DFT results

When the reaction Al(N(CH3)2)3* + Co(tmeda)Cl2* → Al(N(CH3)2)3Cl* + Co(tmeda)Cl* on Al/Co-terminated CoAl(110) (tmeda: tetramethylethylenediamine) is calculated with r2SCAN+rVV10//rev-vdW-DF2 (remark: this method puts whole depositions too far uphill; the energy of spin polarization is rev-vdW-DF2's; the slab's lower magnetic state isn't used), the energy change of the surface reaction, each species adsorbed on its own is -0.73 eV. We ran r2SCAN+rVV10 on the etch step (*N)2(*NCl)GaCl → the surface without it + GaCl(g) (GaCl leaving; once the site has reacted with 1 Cl2) on bare GaN(10$\bar{1}$0) slab (lateral cell size: 0.99 nm²) (remark: not checked against measurements; a spin crossing wasn't calculated; it's only for a move to another site; the product is barely a minimum; the saddle may be that of another motion) and found that its reverse barrier from the adsorbed products is 0.02 eV. We ran DD-PBE0 on HSE06 geometries on a vacancy of O in HfZrO4 (Pc) (polar orthorhombic phase, Hf and Zr in alternate (001) planes, charge +1, spin 1/2, on the O site with 1 Hf and 2 Zr at a mean 2.11 Å, about C1 symmetry, nucleus: O with 2 Zr at 2.06 to 2.13 Å and 1 Hf at 2.15 Å, 2.13 Å from the atom with the most spin) and found that its isotropic hyperfine parameter a for ¹⁷O is -8.64 MHz, its ¹⁷O axial hyperfine parameter b with A∥ = a + 2b is -3.20 MHz, its ¹⁷O quadrupolar coupling constant C$_Q$ is 0.87 MHz and its spin-up minus spin-down electron count in the atom's Voronoi cell is 0.046 electrons. When dissociative electron attachment to gas-phase PHBr yielding PBr⁻ + H is calculated with B2GP-PLYP-D3(BJ)//ωB97X-D3(BJ) (remark: not checked against measurements), the minimum energy thermochemically required for the reaction at 0 K is 1.76 eV. We ran RPBE//rev-vdW-DF2 on Mo(NH$_3$)Cl$_2$* decomposition to Mo(NH$_3$)Cl* + Cl* over Mo/N-terminated β-Mo$_2$N(001) and found that its activation energy from the adsorbed reactant is 0.50 eV. When a Ga atom (bonded to 5 O; 2.88 Å from the defect) at interstitial H (charge +1; as a hydroxyl; nearest metals Ga at 2.2 Å, Ga at 2.3 Å, Ga at 2.6 Å, Ga at 2.9 Å and Ga at 2.9 Å) in amorphous Ga$_2$O$_3$ is calculated with r2SCAN (remark: not checked against measurements; a learned potential made the glass; includes a lasting rearrangement of the glass; without the cell's charged background, about 0.2 eV higher per unit of positive charge; with the core hole its sign may differ), the initial-state ΔBE(Ga 1s) vs. the Ga mean in the defect-free film is -0.07 eV and the initial-state ΔBE(Ga 1s) vs. the same atom without the defect is 0.09 eV. When Mo(OH)* + H* -> Mo* + H$_2$O* on molybdenum(111) is calculated with harmonic transition-state theory on r2SCAN+rVV10//rev-vdW-DF2 (remark: the same calculation in rev-vdW-DF2 missed its lab check on barriers; the saddle is only one stage's, and another may be higher; DFT didn't follow the whole path), the 200 °C forward rate constant per site at unit coverages, log10(k/s⁻¹) is -7.8, the 300 °C forward rate constant per site at unit coverages, log10(k/s⁻¹) is -4.1, the 400 °C forward rate constant per site at unit coverages, log10(k/s⁻¹) is -1.5 and the log10 of the reverse reaction rate per site in s⁻¹ at unit coverages and 300 °C is 9.7. When a Mo atom (in ClMoO2; bonded to 2 O and Cl, and to Si of the surface) of the adsorbed product of the step Si-H* + MoO2Cl2 → Si-MoO2Cl* + HCl on Si(110) surface with each outermost Si atom capped by one H atom (surface coverage 0.80 nm⁻²) is calculated with HSE06 ΔSCF on r2SCAN+rVV10 geometries (remark: its lab check passed, but had no case like this; its calibration, in a metal, may not carry over; the product may have lower forms; less sure, as electrons probably drifted into a level that the hole pulls down; less sure for a transition metal in a compound), the Mo 3d5/2 core-level binding energy (CLBE, from the surface's pre-adsorption vacuum level, aligned to one measured peak) is 236.07 eV. We ran r2SCAN-D4//ωB97X-D3(BJ) on gaseous Pd(CO) (name: carbonylpalladium) (remark: not checked against measurements) and found that its vertical IE is 8.74 eV, its adiabatic ionization energy (AIE) is 8.76 eV, its EA_vert is 0.64 eV, its adiabatic electron affinity EA_ad is 0.69 eV and its anion vertical detachment energy is 0.66 eV. We ran r2SCAN on Ga at the Si position ($\mathrm{Ga_{Si}}$) in zinc blende Si$_{0.5}$Ge$_{0.5}$ (F$\bar{4}$3m, #216) (ordered alloy, charge state -1) (remark: such values missed their lab check; one k-point can split like atoms by about 0.3 eV) and found that its Ge 2p core-electron binding energy shift ΔCEBE referenced to defect-free bulk (initial-state model, mean of 4 atoms at a distance of 2.4 Å from the defect centre) is -0.64 eV. When the reaction RuO4 → RuO3* + O* on bare (110) face of tungsten (1.13 nm² periodic slab model) is calculated with optB88-vdW//r2SCAN+rVV10 (remark: not checked against measurements; other bonds change too), the ΔE, separated reactants → adsorbed products is -9.55 eV. We ran ωB97M-V//ωB97X-D3(BJ) on ion-pair production in the gas phase (e + NiOF → NiF⁺ + O⁻ + e) (remark: not checked against measurements; unsure, as CCSD(T) disagrees) and found that its minimum energy thermochemically required for the reaction at 0 K is 11.42 eV.